DFT results

the reaction CCHCHCCCHO* + O* → CCHCHCCCO* + OH* on Mo(111)
functional: RPBE//rev-vdW-DF2
remark: not checked against measurements
reaction energy E_rxn, non-interacting separate adsorbates: 0.08 eV

Si–O bond cleavage in Si(OH)3-OSiH3 (SiO2 cluster model) by HF with acetic acid in aqueous solution, associative route in 1 M pre-associated etchant with 3 extra explicit solvent waters
functional: ωB97M-V/C-PCM//B3LYP-D4
remark: this method missed its lab check
Gibbs free energy of activation ΔG‡ at 25 °C for the greatest climb from the reactants or any previously reached minimum: 54.7 kJ/mol
lg(k/s⁻¹) per bond from Eyring theory at 25 °C and c(preassociated etchant) = 1 mol/L: 3.2

bare Ru(0001) surface, HfCl4 adsorbed on a full inhibitor layer of benzaldehyde (bound by benzaldehyde → C7H5O* + ½ H2; 2.5 per nm²), 1.57 nm² of surface per supercell
functional: transition-state theory on optB88-vdW//r2SCAN+rVV10
remark: not checked against measurements; the inhibitors move aside, over an unknown barrier; with estimated vibrations
k_B T² d ln k_des/dT for molecular desorption at 250 °C: 1.16 eV
log10[k_des,mol (s⁻¹)] at 150 °C: 3.8
log10[k_des,mol (s⁻¹)] at 250 °C: 6.4
log10[k_des,mol (s⁻¹)] at 350 °C: 8.2

α-alumina (R-3c, No. 167), iron substituting for aluminum (Fe(Al)), μ_tot(q = -1) = 4 μB, μ_tot(q = -2) = 3 μB
functional: HISS
remark: such values missed their lab check
vertical optical transition energy for electron ionization at q = -2: 2.47 eV
vertical emission energy for radiative hole capture at charge state -2: 6.98 eV
E_opt (vertical), hole photoionization to the valence band from charge -1: 9.41 eV

clean TiN(100), O atom (bonded to H and O; donating an H bond to N) of intact adsorbed H2O2, adsorption density 0.86 nm⁻²
functional: RPBE ΔSCF on r2SCAN+rVV10 geometries
remark: not checked against measurements; at best metastable, as a reacted form is lower
O 1s binding energy shift vs. O bound to H and O in gaseous H2O2, after adding the work function of the adsorbate-free surface: -6.08 eV

amorphous multicomponent oxide with In, Ga and Zn cations in a mole ratio of 10:1:1, defect-free, melt-quenched sample 2
functional: HSE06 ΔSCF on r2SCAN geometries
remark: such values missed their lab check; a learned potential made the glass
shift in the average binding-energy separation (O 1s minus In 3d) with respect to crystalline In2O3: -0.17 eV
average O 1s − Ga 2p core-level binding energy difference minus that of crystalline β-Ga2O3: -0.54 eV
shift in the average binding-energy separation (O 1s minus Zn 2p) with respect to crystalline ZnO: -0.58 eV

Si(100)-(2×1), with one F on each dimer atom, etch step (*Si)2(*SiF)Si• + CH3Cl(g) → (*Si)2(*SiF)SiCl + CH3(g) (the dangling bond taking Cl from CH3Cl), 1.18 nm² cell
functional: r2SCAN+rVV10
remark: not checked against measurements
pre-reaction adsorption energy (negative = favorable): -0.39 eV
reaction energy from separated reactants to separated products: -0.53 eV
energy of reaction from infinitely separated reactants to surface-bound products prior to desorption: -0.63 eV
desorption energy of the gas-phase product: 0.11 eV

dissociative electron capture by gaseous CFBr to give CBr⁻ and atomic fluorine
functional: PBE0-D3(BJ)//ωB97X-D3(BJ)
remark: not checked against measurements
E_th (thermochemical, 0 K): 3.40 eV

La2Al2I (P63/mmc), r2SCAN structure
functional: PBEsol
remark: without dispersion, so weakly bound layers or chains may lie too far apart
a-axis ρ₀λ figure of merit in the constant-mean-free-path approximation: 22.1 ×10⁻¹⁶ Ω m²
ρλ along the c axis at constant λ: 155 ×10⁻¹⁶ Ω m²
ρλ product (constant mean free path, from the direction-averaged conductivity): 30.9 ×10⁻¹⁶ Ω m²

a-SiO2 with F coverage of 4.1 nm⁻², C atom (in C4H8O; bonded to H, O and C, and to O of the surface) of reacted butanal (inserted into a surface Si-O bond), adsorption density 0.69 nm⁻²
functional: r2SCAN+rVV10
remark: one small patch, and a learned potential made the glass; the surface is metastable, as it has a lower form; other products may be lower
internuclear distance of the carbon-hydrogen bond: 1.10 angstrom
internuclear distance of the carbon-oxygen bond: 1.41 angstrom
carbon–carbon bond length: 1.51 angstrom
adsorbate–substrate bond distance d(C–O): 1.41 angstrom
height relative to the topmost heavy atom of the surface before adsorption: -0.9 angstrom

e + InH2F → F + InH2+ + 2e (dissociative ionization, gas phase)
functional: CCSD(T)//ωB97X-D3(BJ)
remark: not checked against measurements
E_th (thermochemical, 0 K): 11.81 eV

free-standing 2H-MoSe2 monolayer with Mo at the Se site
functional: r2SCAN+rVV10
remark: not checked against measurements
formation energy when neutral (from bcc Mo and solid Se): 5.10 eV
E_f (q = 0, Mo-rich): 4.08 eV
E_f (q = 0, Se-rich): 7.14 eV

dissociative electron capture by gaseous IrOF4 to give IrF4⁻ and atomic oxygen
functional: B2GP-PLYP-D3(BJ)//ωB97X-D3(BJ)
remark: not checked against measurements
E_th (thermochemical, 0 K): -1.23 eV

fcc aluminum, (110) single crystal, transport along [1-10], fully diffuse surface scattering (p = 0)
functional: r2SCAN + a Boltzmann size-effect model
remark: not checked against measurements
295 K resistivity of a square nanowire, 5 nm × 5 nm cross-section: 13.1 μΩ·cm
295 K resistivity of a square nanowire, 10 nm × 10 nm cross-section: 7.59 μΩ·cm
295 K resistivity of a square nanowire, 20 nm × 20 nm cross-section: 4.80 μΩ·cm

*SiHN(C(CH3)(NCH3))(CH3) dissociation to *Me-amd + *SiH on the Si termination of IrSi(011) (unit cell with b < a < c), Me-amd: N,N'-dimethylacetamidinate
functional: rev-vdW-DF2
remark: the saddle has no imaginary mode on a rigid slab
N–Si distance in the transition state, breaking bond: 2.11 angstrom
Bader charge on the adsorbate in the transition state (net): 0.18 e
zero-point vibrational energy correction to the forward reaction barrier: -0.04 eV

GaSb (F-43m), extrinsic stacking fault on (111)
functional: LDA on r2SCAN geometries
electron potential energy discontinuity at the fault, positive if higher on the cation-face side: -0.019 eV

zinc-blende gallium phosphide (F-43m, No. 216), germanium substituting for gallium (Ge(Ga)), N_defect = 1e20 cm^-3, charge state +1, free-carrier scattering omitted
functional: r2SCAN + T-matrix and Boltzmann transport
remark: this method missed its lab check on dopants that give free carriers; the defect's scattering is probably a little low
lattice thermal conductivity κ_L at 300 K including only the force-constant perturbation of the defect: 95.1 W/m-K

the gas-phase dissociation SiBr2I → SiBr2 + I
functional: PBE0-D3(BJ)//ωB97X-D3(BJ)
remark: not checked against measurements
BDE(0 K): 1.66 eV

a shorted capacitor of polar (Pca21) Hf0.5Zr0.5O2 (001) between Mo(110) electrodes, 8 cation planes thick, ordered alloy, bcc Mo strained to fit the film, abrupt single-domain model, polarization counted from cubic fluorite, with 1/2 N added for each outermost cation at its top interface, polarized away from the top interface
functional: PBEsol on r2SCAN+rVV10 geometries
remark: the same calculation in HSE06 missed its lab check
n-type SBH (polarization away from the interface): 1.26 eV
n-type SBH (polarization into the interface): 1.27 eV
p-type Schottky barrier with polarisation pointing away from the interface: 2.79 eV
hole injection barrier at the electrode to which the polarization points: 2.78 eV

gas-phase ion-pair formation e⁻ + Si(OMe)(OEt) → Si(OMe)⁺ + OEt⁻ + e⁻
functional: ωB97M-V//ωB97X-D3(BJ)
remark: not checked against measurements
E_th (thermochemical, 0 K): 9.25 eV

aqueous half-reaction [Cu(NH2OH)2(H2O)4]²⁺ + e⁻ ⇌ [Cu(NH2OH)2]⁺ + 4 H2O, ligand, in any protonation state: hydroxylamine
functional: PBE0-D3(BJ)/SMD//B3LYP-D4 with 12 explicit outer waters
remark: the method's mean absolute error on like measurements is 0.19 V
standard electrode potential relative to the standard hydrogen electrode (SHE): 0.37 V

gas-phase reaction Zn(nBu)Cl → ZnCl + nBu
functional: PBE0-D3(BJ)
Zn-C bond length to the leaving ligand in the reactant: 1.927 angstrom
cumulative Wiberg-Mayer bond order of the leaving ligand to the remaining fragment: 0.65
relaxed bond force constant k_relaxed for the bond that dissociates: 225 N/m
QTAIM charge of the leaving ligand in the reactant: -0.29 e
electronic dissociation energy to unrelaxed fragments: 327 kJ/mol

Au3In (Pmmn, No. 59), (100) top surface, in-plane current perpendicular to [001], single crystal, fully diffuse surfaces, setting with a < b
functional: r2SCAN + a Boltzmann size-effect model
remark: not checked against measurements; its bulk resistivity comes from a calculation that missed its lab check
295 K resistivity of a square nanowire, 5 nm × 5 nm cross-section: 29.4 μΩ·cm
295 K resistivity of a square nanowire, 10 nm × 10 nm cross-section: 20.8 μΩ·cm
295 K resistivity of a square nanowire, 20 nm × 20 nm cross-section: 16.3 μΩ·cm

Al(C2H5)F2 adsorbed on Al-terminated γ-TiAl(110)
functional: RPBE//rev-vdW-DF2
remark: the same calculation in rev-vdW-DF2 missed its lab check
E_ad (negative = bound): -1.24 eV
formation energy (reference phases: Al(s), CH4(g), HF(g), H2(g)): -2.19 eV

amorphous AlOF (a-AlOF), ligand transfer F* + AlCl(CH3)2 → CH3* + AlFCl(CH3), which hands CH3 to a top Al atom (originally bonded to 4 F and 2 O), periodic surface cell, 1.39 nm² in area
functional: RPBE//r2SCAN+rVV10
remark: r2SCAN+rVV10 missed its lab check on barriers; a higher saddle may lie on the way; a lower path may exist; one site of one small amorphous model; other bonds change too; the barrier may be largely the molecule's release from another site; the starting site has a lower form
E_a from the adsorbed state: 3.06 eV

amorphous Na2Si2O5, reaction Si-O + H2O → Si-OH + H-O of one molecule with one Si-O bond, at one 1.57 Å bond picked for a low transition state, with the attacked Si bonded to 4 O, and the leaving O to 1 Si and 3 Na at angles of 119°, 119° and 120° to the bond, before the molecule comes
functional: r2SCAN+rVV10
remark: a learned potential made the glass
Bader effective charge of the Si being attacked: 3.24 e
q_Bader(leaving O): -1.62 e

wurtzite AlN (P63mc), Y migration by the vacancy mechanism, path: the lowest for long-range travel within one plane, on Al's site, paired with a vacancy of Al, charge -3
functional: PBEsol
remark: not checked against measurements
migration barrier: 2.64 eV

a-InGaZnO4 (cooling rate 3 K/ps), O atom (bonded to 1 In, 2 Ga and 1 Zn; 3.41 Å from the defect) at an O vacancy (charge +2; the missing O was bonded to 3 In and 1 Zn; nearest metals In at 2.2 Å, In at 2.3 Å, In at 2.6 Å, Zn at 2.7 Å and Ga at 3.1 Å)
functional: r2SCAN
remark: not checked against measurements; a learned potential made the glass; without the cell's charged background, about 0.2 eV higher per unit of positive charge; with the core hole its sign may differ
initial-state oxygen 1s core-electron binding energy minus its mean value in the film without defects: -0.05 eV
initial-state O 1s core-level shift (CLS) from the same atom's binding energy in the pristine structure: 0.20 eV

wurtzite AlN with 8.33% Zn and 8.33% Hf on the cation sublattice, (0001) film, -2% biaxial strain, one Al40Zn4Hf4N48 SQS
functional: r2SCAN+rVV10
remark: not checked against measurements
longitudinal sound velocity v_33^D: 9.42 km/s

short-circuited thin-film capacitor of (001)-oriented P4mm BaTiO3 contacted by the SrO planes of two SrRuO3(001) electrodes, 17 cation planes thick, ending in TiO2, cubic perovskite SrRuO3 strained to fit the film, abrupt single-domain model, with Al in place of all the outermost cations at its top interface, polarized toward the top interface
functional: r2SCAN+rVV10
remark: not checked against measurements; sensitive to spin
displacement field D in the middle of the film: 34.3 μC/cm2

scission of SiHCl2* into SiCl2* and H* on Si-terminated MnP-type RhSi(011) (cell axes ordered b < a < c)
functional: harmonic transition-state theory on r2SCAN+rVV10//rev-vdW-DF2
remark: the same calculation in rev-vdW-DF2 missed its lab check on barriers
log10 of the forward rate constant in s⁻¹ at 200 °C: 9.7
log10 of the forward rate constant in s⁻¹ at 300 °C: 10.3
log10 of the forward rate constant in s⁻¹ at 400 °C: 10.8
log10 of the reverse reaction rate per site in s⁻¹ at unit coverages and 300 °C: 8.6

electron-impact ion-pair formation from gas-phase GeF4(PH3) producing GeF4⁻ and PH3⁺
functional: r2SCAN-D4//ωB97X-D3(BJ)
remark: not checked against measurements
E_th (thermochemical, 0 K): 8.28 eV